Calculated properties

We ran transition-state theory on r2SCAN+rVV10 (no better than guessing on published processes) on the initial uptake of tricarbonyl(trimethylenemethane)ruthenium after the inhibitor ethanol (100 Pa; a layer with a one-molecule gap in each cell wherever it stays) on clean TiN(100) vs. amorphous Si$_3$N$_4$ (4.3 NH$_2$/nm², 4.3 NH/nm²) (precursor supplied at 10 Pa) (remark: this method missed its lab check on sticking probabilities; first steps on ideal surfaces, not a film's selectivity; one patch of a glass that a learned potential made; the limits are for a further step that takes 1 s or no time; the slab has a lower form; this approach missed its lab check on selectivity; uptake on Si3N4 is rough; uptake on TiN(100) may be too low) and found that its lower limit of log10 of the uptake rate on TiN(100) over that on Si3N4 (150 °C) is -17.4, its lower limit of log10 of the uptake rate on TiN(100) over that on Si3N4 (250 °C) is -16.6, its lower limit of log10 of the uptake rate on TiN(100) over that on Si3N4 (350 °C) is -16.0, its upper limit of log10 of the uptake rate on TiN(100) over that on Si3N4 (150 °C) is -4.3, its upper limit of log10 of the uptake rate on TiN(100) over that on Si3N4 (250 °C) is -2.1 and its upper limit of log10 of the uptake rate on TiN(100) over that on Si3N4 (350 °C) is -2.1. We ran r2SCAN + T-matrix and Boltzmann transport on Mg$_\text{In}$ in zinc indium gallium oxide (ZnInGaO$_4$) (R3m) (ordered cell, defect charge -1, defect density 1e20 cm⁻³, scattering by free carriers not included) (remark: this method missed its lab check on dopants that give free carriers; the defect's scattering is probably a little low; the real, disordered material conducts heat much less well) and found that its mean phonon-defect scattering rate (0.5 THz) is 0.015 ns⁻¹, its mean phonon-defect scattering rate (1 THz) is 0.22 ns⁻¹, its mean phonon-defect scattering rate (1.5 THz) is 1.0 ns⁻¹, its mean phonon-defect scattering rate (2 THz) is 2.3 ns⁻¹, its mean phonon-defect scattering rate (3 THz) is 25 ns⁻¹ and its mean phonon-defect scattering rate (4 THz) is 39 ns⁻¹.